DFT results

We ran DFT-r2SCAN on CdCuLa2As2O2 (P-4m2) and found that its ε″ (interband, 3 eV) is 4.1 and its ε″ (interband, 5 eV) is 7.8. When CuLaGeF (P4/nmm) is calculated with DFT-r2SCAN, the ε″ (interband, 0.5 eV) is 9.1, the ε″ (interband, 0.75 eV) is 9.3, the ε″ (interband, 1 eV) is 4.4, the ε″ (interband, 1.25 eV) is 2.0, the ε″ (interband, 1.5 eV) is 1.7 and the ε″ (interband, 2 eV) is 9.0. We ran DFT-r2SCAN on Sc4PdCu2Zn (R-3m) and found that its ε″ (interband, 0.5 eV) is 95, its ε″ (interband, 0.75 eV) is 33, its ε″ (interband, 1 eV) is 16, its ε″ (interband, 1.25 eV) is 9.4, its ε″ (interband, 1.5 eV) is 9.0 and its ε″ (interband, 2 eV) is 7.6. We ran DFT-r2SCAN on AgPd2Rh (R-3m) and found that its ε″ (interband, 0.5 eV) is 92, its ε″ (interband, 0.75 eV) is 71, its ε″ (interband, 1 eV) is 44, its ε″ (interband, 1.25 eV) is 30, its ε″ (interband, 1.5 eV) is 25 and its ε″ (interband, 2 eV) is 20. We ran DFT-r2SCAN on Y6CuS5 (C2/m) and found that its ε″ (interband, 3 eV) is 3.3 and its ε″ (interband, 5 eV) is 4.4. We ran DFT-r2SCAN on Sn2Ni2TiMg (R3m) and found that its ε″ (interband, 0.5 eV) is 47, its ε″ (interband, 0.75 eV) is 33, its ε″ (interband, 1 eV) is 19, its ε″ (interband, 1.25 eV) is 11, its ε″ (interband, 1.5 eV) is 13 and its ε″ (interband, 2 eV) is 21. We ran DFT-r2SCAN on ZnRhCoNb (F-43m) and found that its ε″ (interband, 0.5 eV) is 49, its ε″ (interband, 0.75 eV) is 36, its ε″ (interband, 1 eV) is 21, its ε″ (interband, 1.25 eV) is 25, its ε″ (interband, 1.5 eV) is 24 and its ε″ (interband, 2 eV) is 25. We ran DFT-r2SCAN on AuRh2Nb (P4/mmm) and found that its ε″ (interband, 0.5 eV) is 25, its ε″ (interband, 0.75 eV) is 30, its ε″ (interband, 1 eV) is 41, its ε″ (interband, 1.25 eV) is 41, its ε″ (interband, 1.5 eV) is 41 and its ε″ (interband, 2 eV) is 47. When GaIr5Hf2B2 (P4/mbm) is calculated with DFT-r2SCAN, the ε″ (interband, 3 eV) is 18 and the ε″ (interband, 5 eV) is 10. We ran DFT-r2SCAN on MnCrV (P4mm) and found that its ε″ (interband, 0.5 eV) is 43, its ε″ (interband, 0.75 eV) is 28, its ε″ (interband, 1 eV) is 24, its ε″ (interband, 1.25 eV) is 25, its ε″ (interband, 1.5 eV) is 29 and its ε″ (interband, 2 eV) is 21. When Ni2Mg2La (C2/m) is calculated with DFT-r2SCAN, the ε″ (interband, 3 eV) is 12 and the ε″ (interband, 5 eV) is 4.5. We ran DFT-r2SCAN on Sc2AlGe2 (P4/mbm) and found that its ε″ (interband, 3 eV) is 18 and its ε″ (interband, 5 eV) is 11.